First-principles data

Ge2NiPt (Pmn2_1); r2SCAN; imaginary part of the interband dielectric function at 3 eV 16; imaginary part of the interband dielectric function at 5 eV 11
Ac2BrRh (R-3m); r²SCAN+rVV10; imaginary part of the interband dielectric function at 0.5 eV 48; imaginary part of the interband dielectric function at 0.75 eV 26; imaginary part of the interband dielectric function at 1 eV 17; imaginary part of the interband dielectric function at 1.25 eV 11; imaginary part of the interband dielectric function at 1.5 eV 7.1; imaginary part of the interband dielectric function at 2 eV 8.8
Ti4GeN2S (P-6m2); r2SCAN; imaginary part of the interband dielectric function at 3 eV 11; imaginary part of the interband dielectric function at 5 eV 9.1
B3Ir3Pt (R-3); r2SCAN; imaginary part of the interband dielectric function at 0.5 eV 79; imaginary part of the interband dielectric function at 0.75 eV 60; imaginary part of the interband dielectric function at 1 eV 51; imaginary part of the interband dielectric function at 1.25 eV 41; imaginary part of the interband dielectric function at 1.5 eV 29; imaginary part of the interband dielectric function at 2 eV 20
Ba3Pt2Sn7 (Cmmm); r2SCAN; imaginary part of the interband dielectric function at 3 eV 13; imaginary part of the interband dielectric function at 5 eV 5.7
Pd5Se2 (C2/c); r2SCAN; imaginary part of the interband dielectric function at 0.5 eV 90; imaginary part of the interband dielectric function at 0.75 eV 56; imaginary part of the interband dielectric function at 1 eV 40; imaginary part of the interband dielectric function at 1.25 eV 31; imaginary part of the interband dielectric function at 1.5 eV 22; imaginary part of the interband dielectric function at 2 eV 14
Au4InZr5 (P4/mmm); r2SCAN; imaginary part of the interband dielectric function at 3 eV 9.3; imaginary part of the interband dielectric function at 5 eV 9.6
Ir8Cu (I4/mmm); r2SCAN; imaginary part of the interband dielectric function at 0.5 eV 332; imaginary part of the interband dielectric function at 0.75 eV 161; imaginary part of the interband dielectric function at 1 eV 78; imaginary part of the interband dielectric function at 1.25 eV 59; imaginary part of the interband dielectric function at 1.5 eV 53; imaginary part of the interband dielectric function at 2 eV 38
Al5Cu (P4/mmm); r2SCAN; imaginary part of the interband dielectric function at 3 eV 10; imaginary part of the interband dielectric function at 5 eV 2.5
Au4BiY (P6/mmm); r2SCAN; imaginary part of the interband dielectric function at 0.5 eV 75; imaginary part of the interband dielectric function at 0.75 eV 63; imaginary part of the interband dielectric function at 1 eV 31; imaginary part of the interband dielectric function at 1.25 eV 30; imaginary part of the interband dielectric function at 1.5 eV 28; imaginary part of the interband dielectric function at 2 eV 17
BaMgSn2Zn (I-4m2); r2SCAN; imaginary part of the interband dielectric function at 3 eV 17; imaginary part of the interband dielectric function at 5 eV 5.5
Ag5Ca3Ga6 (Immm); r2SCAN; imaginary part of the interband dielectric function at 0.5 eV 82; imaginary part of the interband dielectric function at 0.75 eV 72; imaginary part of the interband dielectric function at 1 eV 51; imaginary part of the interband dielectric function at 1.25 eV 36; imaginary part of the interband dielectric function at 1.5 eV 29; imaginary part of the interband dielectric function at 2 eV 18